Simulation summary

Q: What does DFT-r2SCAN give for BaCd2O3 (space group Pmmn)?
A: The electron density of states mass is 0.28 m_e, the effective density of conduction states at 300 K is 3.8e+18 per cm³, the distance to the next conduction band is 1.60 eV, the hole mass is 1.3 m_e, the hole density of states mass is 4.1 m_e and the effective density of valence states at 300 K is 2.1e+20 per cm³.

Task: estimate the r2SCAN+rVV10 result for AgMg2AlSe4 (space group I-42m).
Answer: electron density of states mass 0.19 m_e, effective density of conduction states at 300 K 2.2e+18 per cm³, distance to the next conduction band 0.71 eV, hole mass 2.5 m_e, hole density of states mass 5.9 m_e and effective density of valence states at 300 K 3.6e+20 per cm³

Q: What does r2SCAN+rVV10 give for Ag<sub>6</sub>Br<sub>5</sub>F (space group P3m1)?
A: The electron density of states mass is 0.32 m_e, the effective density of conduction states at 300 K is 4.5e+18 per cm³, the distance to the next conduction band is 0.81 eV, the hole mass is 1.8 m_e, the hole density of states mass is 3.0 m_e and the effective density of valence states at 300 K is 1.3e+20 per cm³.

Task: estimate the DFT-r2SCAN result for Na<sub>3</sub>Tm<sub>2</sub>ScSe<sub>6</sub> (space group C2/m).
Answer: electron density of states mass 1.5 m_e, effective density of conduction states at 300 K 4.6e+19 per cm³, distance to the next conduction band 0.29 eV, hole mass 0.68 m_e, hole density of states mass 1.4 m_e and effective density of valence states at 300 K 4.3e+19 per cm³